DFT results

crystal & symmetry & case & method & result & measured \\
\hline
Na$_8$TbPaMo$_8$O$_{32}$ & #82 & - & DFT (r2SCAN) & G 20 GPa; modulus of elasticity in tension 54 GPa & - \\
In5As3Se3 & Cm & - & HSEsol & calculated bandgap energy 0.96 eV & - \\
K$_3$In$_2$Te$_4$ & #2 & - & TASK & calculated offset of the lowest direct gap above the band gap from the TASK meta-GGA 0.03 eV & - \\
W$_5$CoB$_{18}$ & #156 & - & DFT (r2SCAN) & net magnetic moment μ 0.00 μ_B/atom & - \\
Sr$_4$IrZn$_3$ & #6 & (101) surface, slab: large & DFT (r2SCAN) & H$_2$O adsorption energy using the regularized-restored SCAN (r²SCAN) functional -0.91 eV; NH$_3$ adsorption energy using the regularized-restored SCAN (r²SCAN) functional -0.67 eV; r2SCAN adsorption energy difference (H$_2$O minus NH$_3$) -0.239 eV & - \\
LiRh2Si2 & P4/mbm & - & DFT (PBEsol) & net magnetic moment μ 0.00 μ_B/atom & - \\
Cr3Ir7 & Amm2 & - & DFT (r2SCAN) & net magnetic moment μ 0.00 μ_B/atom & - \\
Sc$_3$Tl & #194 & - & DFT (r2SCAN) & calculated bandgap energy 0.00 eV & - \\
CdBe$_4$Te$_5$ & #119 & neutral Cd vacancy defect (Vac$_{\mathrm{Cd}}$), at the Cd-rich extreme & r2SCAN+rVV10 & ΔE$_f$ 1.61 eV & - \\
zircon-type lutetium orthovanadate & #141 & - & DFT (r2SCAN) & density 6.30 g/cc; E$_{hull}$ (compound itself excluded from the hull) -195 meV atom⁻¹; cohesive energy (E$_{coh}$) 6.64 eV per atom & density = 6.266 g/cm³ (zircon-type, single crystal, 296 K, X-ray density, single-crystal X-ray diffraction) \\
PbY$_4$N$_3$ & #194 & (21$\bar{3}$0) surface & DFT (r2SCAN) & surface energy per unit area 1.45 J/m² & - \\
Na$_2$Sn$_2$Se$_3$ & #14 & - & hybrid DFT (HSE06) & calculated bandgap energy 1.77 eV & - \\
Lu$_5$Pd$_2$Bi & #140 & - & DFT (r2SCAN) & G 26 GPa; modulus of elasticity in tension 71 GPa & - \\
ZrHg$_3$ & #221 & - & DFT (r2SCAN) & net magnetic moment μ 0.00 μ_B/atom & - \\
ErNiGeSi$_2$ & #65 & (101) surface, spin polarisation off & DFT (r2SCAN) & E$_{vac}$ − E$_F$ 4.05 eV & - \\
GdZnGe & #194 & - & r2SCAN+rVV10 & V/N 20.3 A^3/atom & - \\